| formula | space group | system | theory | remark | result | lab value |
|---|---|---|---|---|---|---|
| CSi2 | No. 119 | - | r2SCAN | - | electronic DOS in a window of about ±0.2 eV centered on the Fermi energy 0.109 states/eV per atom; Hill shear modulus 102.7 GPa; modulus of elasticity (Hill average) 252.7 GPa; C11 251.1 GPa; C12 73.50 GPa; C13 123.0 GPa | - |
| Ba3Ca3Sr2Ta4O18 | No. 174 | - | r2SCAN+D3(BJ) | - | volume 15.5 Å³ per atom | - |
| HfOSe | No. 129 | - | B1WC | - | computed E_g 1.83 eV | - |
| Sc2In2AlN5 | R3m | at 2 GPa | vdW-DF | - | computed lowest direct bandgap 1.912 eV | - |
| ZnAg | No. 166 | in the AuAg lattice | r2SCAN | - | ρ_ab (phonon-limited, 300 K) 10.13 μΩ-cm; phonon-limited resistivity along the c axis at 300 K 8.942 μΩ-cm; λ 0.703; electron mean free path at 300 K 9.691 nm | unstrained ZnAg (phase not stated): resistivity = 6.2 μΩ cm (298 K) |
| CaLa2AgAl3Ge2 | No. 38 | - | rev-vdW-DF2 | - | electronic DOS in a window of about ±0.2 eV centered on the Fermi energy 0.457 states/eV per atom | - |
| AlP | No. 136 | (100) in-plane biaxial strain of -1.5% | RS-DDH | - | computed E_g 2.58 eV | unstrained AlP (zincblende, F-43m): band gap = 2.45 eV (298 K, indirect) |
| Cs2HgPbSe4 | No. 82 | - | HSE06 | without LO-TO splitting | highest optical phonon frequency at Γ 196 1/cm | - |
| YCuSe2 | No. 62 | - | PET-OMat-S (machine-learned potential) | - | Hill shear modulus 22.12 GPa; modulus of elasticity (Hill average) 58.52 GPa; Poisson's ratio (Voigt–Reuss–Hill average) 0.323; polycrystalline longitudinal sound velocity 3.933 km s⁻¹; shear sound speed (polycrystalline) 2.013 km s⁻¹; θ_D from elastic constants 234.1 K | - |
| MgTiN2 | R-3m | at 3 GPa | HSE06 | - | volume 9.5 Å³ per atom | - |
| Ca5VO6 | No. 12 | under uniaxial strain of +2% in the [010] direction | r2SCAN+D3(BJ) | not the ground state | largest atomic spin magnetic moment 2.416 μ_B | - |
| WSe3 | Pm-3m | +0.8% biaxial strain in the (001) plane | r2SCAN | doubtful | lowest q = 0 optical phonon frequency ν_opt (minus sign if imaginary) -82.12 1/cm | - |
| VFeSb | No. 194 | - | r2SCAN | doubtful: the cells may differ in a second way, such as a distortion that only some of them made, so their differences needn't come from the stated change | volume 15.1 Å³ per atom | - |
| NaSr2LaSe4 | No. 10 | (001) in-plane biaxial strain of -1.5% | PBEsol | without LO-TO splitting | highest optical phonon frequency at Γ 183 1/cm | - |
| BaSiF6 | No. 166 | under uniaxial strain of +2% in the [0001] direction | HISS | - | lowest q = 0 optical phonon frequency ν_opt (minus sign if imaginary) 30.92 1/cm | - |
| Sr6S5Te | C2/m | - | PBEsol | - | bulk modulus 49 GPa | - |